Computed values

compound; symmetry; system; method; remark; result
α-cristobalite SiO2(101) slab with single (Q3) silanols at a coverage of 4.9 nm⁻²; -; "N atom (in C10H26HfN3; bonded to H, C and Hf; accepting an H bond from O) of the adsorbed product of the step O-Hf(NEt2)3* → O-Hf(NHEt)(NEt2)2* + CH2=CH2 (earlier: Hf(NEt2)4 binds at O-H and loses NEt2 as HNEt2), surface coverage 0.61 nm⁻²"; r2SCAN ΔSCF on r2SCAN+rVV10 geometries; "not checked against measurements; the product may have lower forms"; "core-level N 1s binding-energy shift (relative to N bonded to 2 C and Hf in gaseous Hf(NEt2)4) 0.62 eV; initial-state part of the N 1s shift (relative to N bonded to 2 C and Hf in gaseous Hf(NEt2)4) 0.82 eV; final-state (screening) part of the N 1s shift (relative to N bonded to 2 C and Hf in gaseous Hf(NEt2)4) -0.20 eV"
monoclinic HfO2; P21/c; interstitial N next to interstitial N, charge -2, on the O site with 3 Hf at 2.04 to 2.14 Å, atom: N with 1 N at 1.24 Å and 3 Hf at 2.19 to 2.60 Å, part of the defect; r2SCAN ΔSCF; such values missed their lab check; "N 1s binding energy minus that of nitrogen substituting for oxygen in charge state -1 3.01 eV; N 1s BE shift due to initial-state effects, relative to the N-on-O defect at q = -1 2.89 eV; core-hole screening contribution to the N 1s binding-energy shift with respect to substitutional N_O with charge -1 0.12 eV"
amorphous Si3N4 surface with 4.3 NH2 and 4.3 NH groups per nm²; -; "N atom (in C6H18HfN3; bonded to 2 C and Hf; N-C 1.45 Å, N-Hf 2.02 Å) of the adsorbed product of the step N-H* + Hf(NMe2)4 → N-Hf(NMe2)3* + HNMe2, surface coverage 0.86 nm⁻²"; r2SCAN ΔSCF on r2SCAN+rVV10 geometries; "not checked against measurements; one small patch, and a learned potential made the glass; the surface is metastable, as it has a lower form; the product may have lower forms"; "N 1s core-level shift with respect to N bound to 2 C and Hf in gas-phase Hf(NMe2)4 -0.75 eV; N 1s core-level shift in the initial-state approximation, referenced to N bonded to 2 C and Hf in gas-phase Hf[N(CH3)2]4 0.19 eV; part of the N 1s core-level shift arising from screening of the core hole, referenced to N bonded to 2 C and Hf in tetrakis(dimethylamino)hafnium vapor -0.94 eV"
O(2×1)/Mo(110) with threefold-hollow adsorption at θ_O = 0.5; -; "N atom (in C3H3N2; bonded to H and 2 C) of reacted imidazole (split into C3H3N2 (on Mo) and H (on Mo)), surface coverage 0.89 nm⁻²"; RPBE ΔSCF on r2SCAN+rVV10 geometries; "not checked against measurements; other products may be lower"; core-level N 1s binding-energy shift (relative to N bonded to H and 2 C in gaseous imidazole, after adding the adsorbate-free surface's work function) -1.59 eV